Simulation summary

r²SCAN gives La2Ir2Ga (Immm) a mean La Bader volume of 21.4 Å3, a mean Ir Bader volume of 25.2 Å3 and a mean Ga Bader volume of 17.8 Å3.

r²SCAN gives BaMgAuGa<sub>2</sub> (Imm2, #44) a Ba 5d PDOS at E<sub>F</sub> (states/eV/Ba atom) of 0.70, an Au 5d PDOS at E<sub>F</sub> (states/eV/Au atom) of 0.066, a Ga 4s PDOS at E<sub>F</sub> (states/eV/Ga atom) of 0.042 and a Ga 4p PDOS at E<sub>F</sub> (states/eV/Ga atom) of 0.47.

r2SCAN+rVV10 gives CuInCrTe<sub>3</sub> (P2<sub>1</sub>/m, #11) a N(E<sub>F</sub>) of 0.33 per eV per atom.

r²SCAN predicts that Fe₄ErB (P6/mmm, #191) has a Re ε<sub>r</sub> at 633 nm wavelength of -3.3 and an imaginary part of the dielectric function at 633 nm of 23.

r²SCAN gives Sr<sub>2</sub>MgAg<sub>3</sub>Al<sub>4</sub> (P-4m2, #115) a spectral width of the hyperbolic regime of 0.00 eV and a mean interband ε″ (800–2500 nm) of 27.

r²SCAN predicts that NiPtGa4 (P4/mmm) has a Ni 3d PDOS at E<sub>F</sub> (states/eV/Ni atom) of 0.38, a Pt 5d PDOS at E<sub>F</sub> (states/eV/Pt atom) of 0.22, a Ga 4s PDOS at E<sub>F</sub> (states/eV/Ga atom) of 0.054 and a Ga 4p PDOS at E<sub>F</sub> (states/eV/Ga atom) of 0.31.

r2SCAN+rVV10 gives LaInTe<sub>2</sub> (Amm2, #38) a number of 5d electrons per lanthanum atom in filled states of 2.0, a number of 4f electrons per lanthanum atom in filled states of 0.2, a band center ε_4f − E<sub>VBM</sub> of occupied La states of -1.99 eV, a number of 5s electrons per indium atom in filled states of 1.4, a band center ε_5s − E<sub>VBM</sub> of occupied In states of -4.93 eV and a number of 5p electrons per indium atom in filled states of 1.6.

r2SCAN+rVV10 predicts that Na2MnHfTe4 (P2/m) has a magnitude of the Mn spin magnetic moment with spin-orbit coupling of 4.44 μ_B.

r²SCAN predicts that Zn₂YLaGe₂ (P6₃/mmc, #194) has an elastic tensor component C<sub>11</sub> of 166 GPa, an elastic tensor component C<sub>12</sub> of 45.6 GPa, an elastic tensor component C<sub>13</sub> of 49.3 GPa, an elastic tensor component C<sub>33</sub> of 112 GPa and an elastic tensor component C<sub>44</sub> of 67.9 GPa.

r²SCAN gives HfFeRuSi (F-43m) a binding energy per atom relative to free atoms (SOC included) of 5.90 eV atom⁻¹.

r2SCAN+rVV10 gives Al2SnSe4 (I4/m) an electron effective mass of 0.49 mₑ.

r2SCAN+U gives CuCrV<sub>4</sub>O<sub>12</sub> (C2, #5) a mean Cu Bader volume of 10.3 Å3, a mean Cr Bader volume of 7.7 Å3, a mean V Bader volume of 7.5 Å3 and a mean O Bader volume of 15.4 Å3.